Calculated properties

r2SCAN on r2SCAN+rVV10 geometries predicts that reacted Cr(CO)6 (split into C4CrO4 (on Ir) and 2 × CO (on Ir)) on uncovered (111) face of iridium (0.98 nm⁻² coverage) (remark: other products may be lower) has a post-adsorption work function φ of 6.01 eV.
harmonic transition-state theory on r2SCAN+rVV10//rev-vdW-DF2 predicts that the reaction NH3* + I* → NH2* + HI* on Ru/Si-terminated CsCl-type RuSi(110) (remark: the same calculation in rev-vdW-DF2 missed its lab check on barriers) has a log₁₀(k1/s⁻¹), forward step, per site with θ = 1 for each adsorbed reactant, T = 200 °C of -7.3, a log₁₀(k1/s⁻¹), forward step, per site with θ = 1 for each adsorbed reactant, T = 300 °C of -4.0, a log₁₀(k1/s⁻¹), forward step, per site with θ = 1 for each adsorbed reactant, T = 400 °C of -1.6 and a base-10 logarithm of the per-site reverse rate constant in s⁻¹ at 300 °C and unit coverages of 11.3.
B2GP-PLYP-D3(BJ)//ωB97X-D3(BJ) predicts that the appearance of O⁺ from gaseous VO2 under electron impact (co-products: VO + 2 e⁻) (remark: not checked against measurements) has a minimum energy thermochemically required for the reaction at 0 K of 19.40 eV.
PBE0-D3(BJ)//ωB97X-D3(BJ) gives the gas-phase dissociative electron attachment e⁻ + ZrCl3(OPh) → ZrCl3⁻ + OPh (remark: not checked against measurements; a ground state's spin is unsure) a minimum energy thermochemically required for the reaction at 0 K of 2.83 eV.
RPBE predicts that a nickel dopant on a copper site in CuAl [C2/m] (Cu site, Wyckoff position 4i, nearest neighbor Al at 2.49 Å, β = 125°) (remark: not checked against measurements) has a ΔEf relative to the most stable Ni site (Cu-rich limit set by E_f = 0 for a native defect) of 0.05 eV, a ΔEf relative to the most stable Ni site (Al-rich limit set by E_f = 0 for a native defect) of 0.05 eV and a relative formation energy of Ni (most stable site = 0) at chemical potentials midway between the two limits of 0.05 eV.
detailed balance with unit sticking on optB88-vdW//rev-vdW-DF2 predicts that PF3* on Al/Co-terminated CoAl(110) (remark: the same calculation in rev-vdW-DF2 missed its lab check on binding energies) has a log10 of the thermal desorption rate constant k_des in s⁻¹ at 200 °C of -2.6, a log10 of the thermal desorption rate constant k_des in s⁻¹ at 300 °C of 0.7 and a log10 of the thermal desorption rate constant k_des in s⁻¹ at 400 °C of 3.0.
rev-vdW-DF2 gives the reaction Ta(Cp)* + H* → Ta* + CpH* on Si-terminated TaSi2(10-12) (remark: this method missed its lab check; the saddle is only one stage's, and another may be higher; DFT didn't follow the whole path) an activation barrier from reactants adsorbed at infinite separation of 3.99 eV.
PBEsol (partly with r2SCAN force constants) + T-matrix predicts that interstitial Ag in diamond cubic Si [Fd-3m] (charge +1) (remark: not checked against measurements) has a frequency of resonant phonon scattering of 1.9 THz.